HSE06 predicts that Pt3Ge (I4/mcm) has a density of states within about 0.4 eV of the Fermi level of 0.239 states/eV per atom. LDA predicts that intermetallic Hf2MoPd (#225) has a calculated band gap of 0.00 eV. evGW0@r2SCAN gives Au4SnSiS6 (Cm) a calculated smallest direct gap of 2.351 eV. r2SCAN gives intermetallic EuPd2Pt2Ag (#44) an energy of formation of -0.55 eV/atom. r2SCAN gives intermetallic RuCuAl (#63) a density of states within about 0.2 eV of the Fermi level of 0.699 states/eV per atom. PET-OMat-S (machine-learned potential) gives tantalum hemicarbide (#162) (remark: without LO-TO splitting) a top optical phonon of 640 cm-1. SOGGA predicts that As3BN4 (#215) has a density of states within about 0.2 eV of the Fermi level of 0.533 states/eV per atom. PBEsol predicts that intermetallic Y3Ag2Al (#164) has a volume of 23.1 Å³/atom.